Computed values

formula; symmetry; method; remark; result
Pt2Zn11; I-43m; r2SCAN; -; "total DOS at the Fermi energy calculated with SOC 0.11 per eV per atom; cohesive energy with SOC 2.33 eV/atom"
RbNdHgTe3; Cmcm; r2SCAN+rVV10; -; E_f -1.2 eV/atom
PtAuGa; No. 44; r2SCAN; -; "Pt 5d contribution to N(EF) in states per eV per Pt atom 0.29; Au 5d contribution to N(EF) in states per eV per Au atom 0.097; Ga 4s contribution to N(EF) in states per eV per Ga atom 0.094; Ga 4p contribution to N(EF) in states per eV per Ga atom 0.37"
AsTe2; No. 4; HSE06; -; computed bandgap 0.4 eV
Ag3VS4; No. 215; r2SCAN+rVV10; -; "shear modulus G 9.0 GPa; Young's modulus (Y) 24.3 GPa; Poisson ratio (ν) 0.35; mass per unit volume 4.02 g/cm^3; bulk modulus under hydrostatic loading 27.0 GPa; universal anisotropic index 2.5"
Pb(HF2)F3; C2/c; r2SCAN+rVV10; -; "fluorine 2p occupation number per atom 5.5; fluorine 2p band centre (filled states only, valence band top at zero) -1.39 eV"
Ti2Co; No. 63; r2SCAN; -; "titanium 3d occupation number per atom 3.0; band center ε_3d − EF of occupied Ti states -1.55 eV; cobalt 3d occupation number per atom 7.9; band center ε_3d − EF of occupied Co states -1.97 eV"
Hf2AsSe2; R-3m; r2SCAN+rVV10; -; B0 49 GPa
K3Ca2H7; I4/mmm; r2SCAN; -; energy separation between the two highest valence bands 0.01 eV
Sr2SnTe2S2; P21/m; r2SCAN+rVV10; -; "m*h,b 0.26 m_e; mh* (2° from a*) 1.1 m_e; valence-band hole effective mass at an angle of 2° to c 1.2 m_e"
Ba3CuRu2O9; No. 11; r2SCAN; -; "average partial charge on barium by Bader partitioning 1.62 e; average partial charge on copper by Bader partitioning 1.26 e; average partial charge on ruthenium by Bader partitioning 2.00 e; average partial charge on oxygen by Bader partitioning -1.13 e"
ScNiBN; No. 129; r2SCAN; metallic, and in good metals electrons carry most of the heat; "K/G 1.84; longitudinal acoustic velocity 8.30 km/s; S-wave velocity VS 4.66 km/s; Debye velocity 5.19 km/s; θ_Debye 716 K; minimum lattice thermal conductivity 2.1 W m-1 K-1"
NiPd8Au2; P-1; r2SCAN; -; "average QTAIM atomic volume of Ni 11.3 Å³; average QTAIM atomic volume of Pd 15.1 Å³; average QTAIM atomic volume of Au 17.1 Å³"
Cs2Pd3USe6; No. 69; r2SCAN+rVV10; -; mass per unit volume 6.21 g/cm^3
Ba2Pt2Au; No. 71; r2SCAN; -; "Ba 5d contribution to N(EF) in states per eV per Ba atom 0.31; Pt 5d contribution to N(EF) in states per eV per Pt atom 0.19; Au 5d contribution to N(EF) in states per eV per Au atom 0.063"
Nb2Fe3Ge; No. 194; r2SCAN; -; "interband part of Im ε(ω) at a photon energy of 0.5 eV 100; interband part of Im ε(ω) at a photon energy of 0.75 eV 66; interband part of Im ε(ω) at a photon energy of 1 eV 49; interband part of Im ε(ω) at a photon energy of 1.25 eV 35; interband part of Im ε(ω) at a photon energy of 1.5 eV 32; interband part of Im ε(ω) at a photon energy of 2 eV 23"
BiSbP; No. 2; r2SCAN+rVV10; -; "Sb quadrupolar coupling constant CQ (absolute value) 126 MHz; highest zero-field quadrupole resonance frequency of the Sb nuclei 34.2 MHz; P-site Vzz -3.81 ×10²¹ V/m²; EFG asymmetry parameter η at the P site 0.45"
Y2Ni4ZnAs3; No. 115; r2SCAN; -; "average QTAIM atomic volume of Y 14.8 Å³; average QTAIM atomic volume of Ni 13.6 Å³; average QTAIM atomic volume of Zn 13.7 Å³; average QTAIM atomic volume of As 19.2 Å³"
Rb3NiO2; No. 92; r2SCAN; -; "average QTAIM atomic volume of Rb 27.0 Å³; average QTAIM atomic volume of Ni 26.2 Å³; average QTAIM atomic volume of O 18.1 Å³"
Ca2Pd5Ga2Al; No. 127; r2SCAN; -; "Ca-site Vzz 3.56 ×10²¹ V/m²; EFG asymmetry parameter η at the Ca site 0.54; Ca quadrupolar coupling constant CQ (absolute value) 3.52 MHz; highest zero-field quadrupole resonance frequency of the Ca nuclei 0.731 MHz; Al-site Vzz 0.22 ×10²¹ V/m²; EFG asymmetry parameter η at the Al site 0.00"
Tl2SrZnF6; No. 12; r2SCAN shifted to the HSE06 gap; -; "photon energy hν at the 1 per micron onset of direct absorption 5.40 eV; computed absorption onset relative to the band gap 0.12 eV; photon energy hν at the 10 per micron onset of direct absorption 5.65 eV; direct absorption coefficient at 589 nm 0.00 per μm; maximum theoretical PV efficiency for a 0.5-micrometer-thick absorber (direct absorption only) 0.0 %"
Bi2O3(SeO4); No. 1; r2SCAN shifted to the HSE06 gap; -; "index of refraction at 589 nm for light polarized almost perpendicular to the ac-plane 2.51; index of refraction at 589 nm along a principal axis tilted 8° from a 2.55; refractive index at 589 nm for light polarized nearly perpendicular to the ab plane 3.16"
NiPt3Sn; Pnma; r2SCAN; -; electronic DOS at the Fermi energy 0.60 per eV per atom
CdMn2Br6; C2/m; r2SCAN+U+rVV10 shifted to the HSE06 gap; -; "photon energy hν at the 1 per micron onset of direct absorption 4.68 eV; computed absorption onset relative to the band gap 0.65 eV; photon energy hν at the 10 per micron onset of direct absorption 5.21 eV; direct absorption coefficient at 589 nm 0.00 per μm; maximum theoretical PV efficiency for a 0.5-micrometer-thick absorber (direct absorption only) 0.0 %"